[hybrid DFT (HSE06)] (110) TiRu2Ge surface (Fm-3m, #225), 8.5 Å film: DOS within ~0.2 eV of EF = 0.289 states/eV per atom
[r2SCAN+D3(BJ)] Nb3TeI7 (P3m1, #156), sheet, 3 layers: average nearest-neighbour interatomic distance = 2.812 Å, height difference Δz between the highest and lowest atoms = 17.91 Å, average spacing between neighboring layers = 6.985 Å
[DFT (r2SCAN)] (10-10) Hf6AlAs2 surface (P-62m, #189), 6.3 Å film: DOS within ~0.2 eV of EF = 1.047 states/eV per atom
[optB86b-vdW] BaCu4P2 (C2/m, #12) (remark: doubtful: it includes the strain energy of another functional's geometry): E_form = -0.44 eV per atom
[DFT (r2SCAN)] (010) HfCoSi surface (Pnma, #62), 7.6 Å film: average nearest-neighbour interatomic distance = 2.384 Å, height difference between the highest and lowest nuclei in the film = 6.061 Å, min. internuclear distance = 2.216 Å
[hybrid DFT (HSE06)] V2S3 (R-3c, #167) (remark: doubtful: it includes the strain energy of another functional's geometry): E_form = -0.97 eV per atom
[DFT (r2SCAN)] Cu3Au-type PdCu3, Re substituting for Pd, 1 in 8: lattice parameter a = 3.673 Å, ⟨dNN⟩ (dopant site, 12-fold coordination) = 2.579 Å, ΔV_atom/V_atom = 0.086 %
[DFT (LDA)] Mg7In (C2/m, #12), neutral In self-interstitial, 32-atom cell, Mg-rich (remark: doubtful: it includes the strain energy of another functional's geometry): defect formation enthalpy ΔHf = 1.34 eV